2H-aluminum nitride, hafnium–zinc defect pair (HfAl–ZnAl), charge +1, spin 1/2, about Cs symmetry, nucleus: N with 3 Al at 1.85 to 1.88 Å and 1 Zn at 1.96 Å, 3.31 Å from the atom with the most spin, mean of 2 alike / PBEsol on HSE06 geometries / isotropic ¹⁴N hyperfine coupling a 1.66 MHz / axial ¹⁴N hyperfine coupling b (A∥ = a + 2b) 3.34 MHz / quadrupole coupling eQVzz/h of ¹⁴N 1.10 MHz / net spin on the atom (in its Voronoi cell) 0.066 electrons